Computed values

ωB97M-V/SMD//B3LYP-D4 run on first intermediate of H3PO4-assisted hydrolysis of the Si-N bond of the SiCN cluster model SiF3-NHSi(CH3)3 in aqueous solution, 3 further explicit waters, etchant at 1 mol/L, associative path; at this point: adduct finished: Si-N Wiberg bond order (bond to the leaving group) = 0.79, intrinsic atomic orbital charge on the central Si = 1.96 e, intrinsic atomic orbital charge on the leaving N = -1.17 e, Si-O Wiberg bond order (new bond) = 0.44
ωB97M-V/SMD//B3LYP-D4 run on the fourth transition state in the aqueous cleavage of the Si-N bond of SiF2-NH in the ring SiF2NH(SiH2NH)3 (a cluster model of silicon nitride) by HF2⁻, 3 further explicit waters, etchant at 1 mol/L, associative path; at this point: Si-N breaks and H transfer finished: Si-N Wiberg bond order (bond to the leaving group) = 0.12, intrinsic atomic orbital charge on the central Si = 1.93 e, intrinsic atomic orbital charge on the leaving N = -0.99 e
ωB97M-V/SMD//B3LYP-D4 run on first intermediate in the wet F⁻ etch of silicon nitride, cleaving the Si-N bond of the cluster model SiF3-N(SiH3)2 in aqueous solution, 2 further explicit waters, etchant at 1 mol/L, associative path; at this point: adduct finished: Si-N Wiberg bond order (bond to the leaving group) = 0.74, intrinsic atomic orbital charge on the central Si = 1.99 e, intrinsic atomic orbital charge on the leaving N = -1.33 e
ωB97M-V/SMD//B3LYP-D4 run on sixth intermediate in the aqueous cleavage of the Si-N bond of Si(NH2)2-NH in the ring Si(NH2)2NH(SiH2NH)3 (a cluster model of silicon nitride) by water (helped by H3PO4), 3 further explicit waters, etchant at 1 mol/L, associative path; at this point: adduct finished: Si-N Wiberg bond order (bond to the leaving group) = 0.55, intrinsic atomic orbital charge on the central Si = 1.74 e, intrinsic atomic orbital charge on the leaving N = -0.97 e, Si-O Wiberg bond order (new bond) = 0.80
ωB97M-V/SMD//B3LYP-D4 run on fourth transition state in the aqueous cleavage of the Si-N bond of Si(OSiH3)2(NH2)-NHSiH3 (a cluster model of silicon oxynitride) by HF with H3PO4, 3 further explicit waters, etchant at 1 mol/L, its parts already together, associative path; at this point: Si-O breaks finished: Si-N Wiberg bond order (bond to the leaving group) = 0.47, intrinsic atomic orbital charge on the central Si = 1.87 e, intrinsic atomic orbital charge on the leaving N = -0.93 e
ωB97M-V/SMD//B3LYP-D4 run on first intermediate in the aqueous cleavage of the Si-N bond of Si(NHSiH3)(NH2)2-NH2 (a cluster model of silicon nitride) by OH⁻ with N(CH3)4⁺, 3 further explicit waters, etchant at 1 mol/L, its parts already together, associative path; at this point: adduct finished: Si-N Wiberg bond order (bond to the leaving group) = 0.77, intrinsic atomic orbital charge on the central Si = 1.69 e, intrinsic atomic orbital charge on the leaving N = -1.03 e, Si-O Wiberg bond order (new bond) = 0.47
ωB97M-V/SMD//B3LYP-D4 run on third intermediate in the aqueous cleavage of the Si-N bond of Si(NH2)F2-NHSiH3 (a cluster model of silicon nitride) by HF with HCl, 3 further explicit waters, etchant at 1 mol/L, its parts already together, associative path; at this point: adduct finished: Si-N Wiberg bond order (bond to the leaving group) = 0.48, intrinsic atomic orbital charge on the central Si = 1.93 e, intrinsic atomic orbital charge on the leaving N = -0.93 e, Si-O Wiberg bond order (new bond) = 0.45
ωB97M-V/SMD//B3LYP-D4 run on third intermediate in the aqueous cleavage of the Si-N bond of Si(NHSiH3)F2-NHSiH3 (a cluster model of silicon nitride) by HF2⁻ with NH4⁺, 3 further explicit waters, etchant at 1 mol/L, its parts already together, associative path; at this point: adduct finished: Si-N Wiberg bond order (bond to the leaving group) = 0.62, intrinsic atomic orbital charge on the central Si = 1.91 e, intrinsic atomic orbital charge on the leaving N = -1.17 e